DFT results

When Li5AlSe4 (P-42m) is calculated with DFT (r2SCAN), the density is 3.16 g/cm³, the energy above competing phases is 89 meV/atom and the cohesive energy is 3.43 eV/atom.
When Cu2Au4O3 (C2) is calculated with DFT (r2SCAN), the density is 13.42 g/cm³, the energy above competing phases is 30 meV/atom, the cohesive energy is 3.69 eV/atom and the states at Fermi level is 0.26 per eV per atom.
We ran DFT (r2SCAN) on Sr2Zn2SiN4 (C2/c) and found that its density is 5.13 g/cm³, its energy above competing phases is 38 meV/atom and its cohesive energy is 4.19 eV/atom.
When BaLaO2 (R-3m) is calculated with DFT (r2SCAN), the density is 5.76 g/cm³, the energy above competing phases is 47 meV/atom, the cohesive energy is 5.87 eV/atom and the states at Fermi level is 0.16 per eV per atom.
We ran DFT (r2SCAN) on Sr2SnWO6 (P1) and found that its density is 6.09 g/cm³, its energy above competing phases is 130 meV/atom and its cohesive energy is 5.73 eV/atom.
When Cr2SnTe5 (P6_3/mmc) is calculated with r2SCAN+rVV10, the density is 6.56 g/cm³, the energy above competing phases is 151 meV/atom, the cohesive energy is 3.14 eV/atom and the states at Fermi level is 0.46 per eV per atom.
When β-CoSn3 is calculated with DFT (r2SCAN), the density is 8.19 g/cm³, the energy above competing phases is 91 meV/atom, the cohesive energy is 3.54 eV/atom and the states at Fermi level is 0.31 per eV per atom.
When AgCuPtS2 (P21/c) is calculated with r2SCAN+rVV10, the density is 8.30 g/cm³, the energy above competing phases is 19 meV/atom and the cohesive energy is 4.22 eV/atom.
When BaCr2Te4 (R-3m) is calculated with DFT (r2SCAN), the density is 5.83 g/cm³, the energy above competing phases is 186 meV/atom, the cohesive energy is 3.33 eV/atom and the states at Fermi level is 0.18 per eV per atom.
When calcium zirconium borate (CaZr(BO3)2) (R-3) is calculated with DFT (r2SCAN), the density is 3.64 g/cm³, the energy above competing phases is 9 meV/atom and the cohesive energy is 6.89 eV/atom.
We ran DFT (r2SCAN) on NiPd6Se4 (P2_1) and found that its density is 8.93 g/cm³, its energy above competing phases is 38 meV/atom, its cohesive energy is 3.84 eV/atom and its states at Fermi level is 0.47 per eV per atom.
When molybdenum pentoxide (Mo2O5) (P4/n) is calculated with r2SCAN+U, the density is 4.72 g/cm³ and the energy above competing phases is 124 meV/atom.